DFT results

Formula & Space group & Theory & Heat of formation [eV/atom] \\
\hline
Ti$_{4}$WIr$_{3}$ & P4/mmm & r2SCAN meta-GGA & -0.72 \\
Rb$_{2}$K$_{5}$O$_{2}$I$_{3}$ & I4/mmm & r²SCAN+rVV10 & -1.49 \\
MgRuSn & Imma & r2SCAN meta-GGA & -0.16 \\
LaYGe$_{2}$ & Pmc2$_{1}$ & r2SCAN meta-GGA & -0.92 \\
Ca$_{2}$Zn$_{2}$Al$_{3}$ & C2/m & r2SCAN meta-GGA & -0.27 \\
TlAs$_{4}$O$_{6}$I & P6/mmm & r²SCAN+rVV10 & -1.21 \\
KPuVCl$_{6}$ & P$\bar{3}$1c & r²SCAN+U+rVV10 & -2.09 \\
C$_{15}$H$_{10}$N$_{2}$S & P$\bar{1}$ & r²SCAN+rVV10 & 0.06 \\
As$_{3}$Se$_{4}$ & R$\bar{3}$m & r²SCAN+rVV10 & 0.00 \\
W$_{7}$Cr & R$\bar{3}$m & r2SCAN meta-GGA & 0.07 \\
Pt$_{2}$AuGa$_{4}$ & C2/m & r2SCAN meta-GGA & -0.53 \\
AuLa$_{6}$Te$_{5}$ & C2/m & r²SCAN+rVV10 & -1.68 \\
Sc$_{3}$CuAl$_{2}$ & P4/mmm & r2SCAN meta-GGA & -0.41 \\
V$_{4}$MoRu$_{3}$ & Pmmm & r2SCAN meta-GGA & -0.31 \\
C$_{16}$H$_{13}$BrN$_{2}$O$_{4}$S & P$\bar{1}$ & r²SCAN+rVV10 & -0.21 \\
Y4RuPt3 & P4/mmm & r2SCAN meta-GGA & -1.06 \\
K$_{9}$Sm$_{3}$Si$_{12}$O$_{32}$F$_{2}$ & P$\bar{1}$ & r2SCAN meta-GGA & -3.02 \\
AgBiVO5 & C2/c & r2SCAN meta-GGA & -1.54 \\
CsKAgF6 & C2 & r2SCAN meta-GGA & -1.97 \\
SrScSn & Pnma & r2SCAN meta-GGA & -0.64 \\
Sc$_{3}$Co$_{6}$Si$_{2}$ & Im$\bar{3}$m & r2SCAN meta-GGA & -0.48 \\
(H3O)2H2P2O6 & Pccn & r²SCAN+rVV10 & -1.43 \\
Tl$_{2}$BaS$_{2}$ & R$\bar{3}$m & r²SCAN+rVV10 & -1.23 \\
La$_{3}$RuGa & Pnma & r2SCAN meta-GGA & -0.48 \\
YCuS2 & P3m1 & r2SCAN meta-GGA & -1.60 \\
BNi$_{4}$Tb & P6/mmm & r2SCAN meta-GGA & -0.48 \\
Ba$_{2}$HgThS$_{5}$ & Cmc2$_{1}$ & r²SCAN+rVV10 & -1.96 \\
Ni$_{3}$Zn$_{2}$In & P4/mmm & r2SCAN meta-GGA & -0.18 \\
TlNiVBr$_{6}$ & C2 & r²SCAN+U+rVV10 & -0.86 \\
IrVI$_{6}$ & P$\bar{3}$1m & r²SCAN+U+rVV10 & -0.36 \\
Rh$_{5}$Ga$_{3}$ & Cmmm & r2SCAN meta-GGA & -0.52 \\
Ho$_{2}$Fe$_{2}$O$_{7}$ & Fd$\bar{3}$m & r²SCAN+U & -2.61 \\